orthorhombic S<sub>3</sub>Sc<sub>4</sub> (Cmmm)
functional: r²SCAN
elastic constant C<sub>11</sub>: 150 GPa
elastic constant C<sub>12</sub>: 48.7 GPa
elastic constant C<sub>13</sub>: 73.4 GPa
elastic constant C<sub>22</sub>: 199 GPa
elastic constant C<sub>23</sub>: 39.7 GPa
elastic constant C<sub>33</sub>: 163 GPa

monoclinic C<sub>14</sub>H<sub>12</sub>CdN<sub>4</sub>OS<sub>2</sub> (C2/c)
functional: r2SCAN+rVV10
elastic constant C<sub>46</sub>: 1.1 GPa

Ac2(CN2)S2 (C2/m)
functional: r²SCAN
elastic constant C<sub>44</sub>: 32.2 GPa
elastic constant C<sub>55</sub>: 42.9 GPa
elastic constant C<sub>66</sub>: 18.5 GPa
elastic constant C<sub>15</sub>: -10.7 GPa
elastic constant C<sub>25</sub>: -0.1 GPa
elastic constant C<sub>35</sub>: 3.0 GPa

orthorhombic ordered Hg<sub>0.5</sub>Zn<sub>0.5</sub>S (Pmc2<sub>1</sub>)
functional: r²SCAN
elastic constant C<sub>11</sub>: 94.7 GPa
elastic constant C<sub>12</sub>: 52.9 GPa
elastic constant C<sub>13</sub>: 43.3 GPa
elastic constant C<sub>22</sub>: 100 GPa
elastic constant C<sub>23</sub>: 47.9 GPa
elastic constant C<sub>33</sub>: 122 GPa

L11 AgPd
functional: r²SCAN
elastic constant C<sub>11</sub>: 221 GPa
elastic constant C<sub>12</sub>: 103 GPa
elastic constant C<sub>13</sub>: 99.2 GPa
elastic constant C<sub>33</sub>: 237 GPa
elastic constant C<sub>44</sub>: 39.8 GPa
elastic constant C<sub>14</sub>: -20.5 GPa

Sr2NiZn3Ge4 (P-4m2)
functional: r²SCAN
elastic constant C<sub>11</sub>: 106 GPa
elastic constant C<sub>12</sub>: 51.7 GPa
elastic constant C<sub>13</sub>: 50.7 GPa
elastic constant C<sub>33</sub>: 118 GPa
elastic constant C<sub>44</sub>: 37.0 GPa
elastic constant C<sub>66</sub>: 33.7 GPa

SrY2O4 (Cmcm)
functional: r²SCAN
elastic constant C<sub>11</sub>: 273 GPa
elastic constant C<sub>12</sub>: 65.9 GPa
elastic constant C<sub>13</sub>: 56.9 GPa
elastic constant C<sub>22</sub>: 229 GPa
elastic constant C<sub>23</sub>: 103 GPa
elastic constant C<sub>33</sub>: 202 GPa

orthorhombic AuIn<sub>3</sub>La<sub>2</sub> (Pmm2)
functional: r²SCAN
elastic constant C<sub>44</sub>: 41.3 GPa
elastic constant C<sub>55</sub>: 39.6 GPa
elastic constant C<sub>66</sub>: 40.7 GPa

cubic InMgZn<sub>4</sub> (F-43m)
functional: r²SCAN
elastic constant C<sub>11</sub>: 73.5 GPa
elastic constant C<sub>12</sub>: 66.2 GPa
elastic constant C<sub>44</sub>: 7.4 GPa

tetragonal CGaScY<sub>2</sub> (P4/mmm)
functional: r²SCAN
elastic constant C<sub>11</sub>: 207 GPa
elastic constant C<sub>12</sub>: 24.0 GPa
elastic constant C<sub>13</sub>: 38.3 GPa
elastic constant C<sub>33</sub>: 202 GPa
elastic constant C<sub>44</sub>: 74.2 GPa
elastic constant C<sub>66</sub>: 62.2 GPa

monoclinic O<sub>6</sub>Si<sub>2</sub>SrV (C2/c)
functional: r2SCAN+U
elastic constant C<sub>46</sub>: -10.9 GPa

orthorhombic NiScZn<sub>2</sub> (Cmcm)
functional: r²SCAN
elastic constant C<sub>11</sub>: 133 GPa
elastic constant C<sub>12</sub>: 91.2 GPa
elastic constant C<sub>13</sub>: 114 GPa
elastic constant C<sub>22</sub>: 155 GPa
elastic constant C<sub>23</sub>: 75.8 GPa
elastic constant C<sub>33</sub>: 132 GPa

monoclinic Ba<sub>2</sub>Sb<sub>3</sub> (P2<sub>1</sub>/c)
functional: r2SCAN+rVV10
elastic constant C<sub>11</sub>: 58.0 GPa
elastic constant C<sub>12</sub>: 20.3 GPa
elastic constant C<sub>13</sub>: 20.5 GPa
elastic constant C<sub>22</sub>: 60.0 GPa
elastic constant C<sub>23</sub>: 18.6 GPa
elastic constant C<sub>33</sub>: 54.4 GPa

Ge3(PO4)F3 (P1)
functional: r²SCAN
elastic constant C<sub>11</sub>: 53.0 GPa
elastic constant C<sub>12</sub>: 7.0 GPa
elastic constant C<sub>13</sub>: 2.7 GPa
elastic constant C<sub>22</sub>: 19.4 GPa
elastic constant C<sub>23</sub>: 9.2 GPa
elastic constant C<sub>33</sub>: 25.1 GPa

tetragonal Co<sub>2</sub>RhSi<sub>2</sub> (P4/mbm)
functional: r²SCAN
elastic constant C<sub>11</sub>: 376 GPa
elastic constant C<sub>12</sub>: 208 GPa
elastic constant C<sub>13</sub>: 153 GPa
elastic constant C<sub>33</sub>: 372 GPa
elastic constant C<sub>44</sub>: 111 GPa
elastic constant C<sub>66</sub>: 108 GPa

triclinic C<sub>15</sub>H<sub>14</sub>BrNO<sub>4</sub> (P1)
functional: r2SCAN+rVV10
elastic constant C<sub>45</sub>: 1.6 GPa
elastic constant C<sub>46</sub>: -2.8 GPa
elastic constant C<sub>56</sub>: 1.1 GPa